DFT results

amorphous ZnSnO3, interstitial C | HSE06 (remark: this method missed its lab check; a learned potential made the glass; only 2 of 6 sites gave a value) | σ[ε_vert(-1→0) − E_VBM] over sites: 0.29 eV | σ[ε_vert(-4→-3) − E_VBM] over sites: 0.58 eV
a-La₂₀Al₂₀O₆₀ (at.%), P-for-O substitution (P_{O}) | HSE06 (remark: this method missed its lab check; a learned potential made the glass) | σ[ε_vert(0→+1) − E_VBM] over sites: 0.27 eV | σ[ε_vert(0→-1) − E_VBM] over sites: 0.28 eV | σ[ε_vert(-1→0) − E_VBM] over sites: 0.24 eV
a-Hf₁₆.₆₇Si₁₆.₆₇O₆₆.₆₇ (at.%), Gd-for-Hf substitution (Gd_{Hf}) | HSE06 (remark: this method missed its lab check; a learned potential made the glass; only 3 of 6 sites gave a value) | σ[ε_vert(-1→0) − E_VBM] over sites: 0.09 eV
a-Ge₃₃.₃₃O₆₆.₆₇ (at.%), Co-for-Ge substitution (Co_{Ge}) | HSE06 (remark: this method missed its lab check; a learned potential made the glass) | σ[ε_vert(+1→0) − E_VBM] over sites: 0.66 eV | σ[ε_vert(0→-1) − E_VBM] over sites: 0.11 eV | σ[ε_vert(-1→0) − E_VBM] over sites: 0.30 eV | σ[ε_vert(-2→-1) − E_VBM] over sites: 0.46 eV
amorphous Ga2O3, H on O's site | HSE06 (remark: this method missed its lab check; a learned potential made the glass) | σ[ε_vert(0→+1) − E_VBM] over sites: 0.27 eV | σ[ε_vert(-1→0) − E_VBM] over sites: 0.49 eV
amorphous InGaZnO4, interstitial Au | HSE06 (remark: this method missed its lab check; a learned potential made the glass; only 2 of 6 sites gave a value) | σ[ε_vert(+3→+2) − E_VBM] over sites: 0.05 eV | σ[ε_vert(+1→+2) − E_VBM] over sites: 0.11 eV
a-Si₄₀N₄₀O₂₀ (at.%), Pt-for-Si substitution (Pt_{Si}) | HSE06 (remark: this method missed its lab check in oxides; a learned potential made the glass; only 3 of 6 sites gave a value) | σ[ε_vert(+1→0) − E_VBM] over sites: 1.00 eV
a-Y₄₀O₆₀ (at.%), Na interstitial defect (Naᵢ) | HSE06 (remark: this method missed its lab check; a learned potential made the glass; only 2 of 6 sites gave a value) | σ[ε_vert(0→+1) − E_VBM] over sites: 0.21 eV
a-La₄₀O₆₀ (at.%), Nb-for-La substitution (Nb_{La}) | HSE06 (remark: this method missed its lab check; a learned potential made the glass) | σ[ε_vert(+1→+2) − E_VBM] over sites: 0.34 eV | σ[ε_vert(0→+1) − E_VBM] over sites: 0.27 eV | σ[ε_vert(-1→0) − E_VBM] over sites: 0.21 eV
amorphous Ta2O5, Be on Ta's site | HSE06 (remark: this method missed its lab check; a learned potential made the glass) | σ[ε_vert(-2→-3) − E_VBM] over sites: 0.33 eV
amorphous Al2O3, Ca on Al's site | HSE06 (remark: this method missed its lab check; a learned potential made the glass; only 2 of 6 sites gave a value) | σ[ε_vert(0→-1) − E_VBM] over sites: 0.60 eV
a-Hf₁₈.₁₈Si₁₈.₁₈N₁₈.₁₈O₄₅.₄₅ (at.%), Ag-for-Si substitution (Ag_{Si}) | HSE06 (remark: this method missed its lab check in oxides; a learned potential made the glass; only 2 of 6 sites gave a value) | σ[ε_vert(-1→0) − E_VBM] over sites: 0.13 eV